First-principles data

We ran DFT-HSE06 on InBiSc2Te6 [Pm] (remark: doubtful: it includes the strain energy of another functional's geometry) and found that its energy of mixing from BiScTe3 and InScTe3 in the R3m structure is 1.153 meV/atom.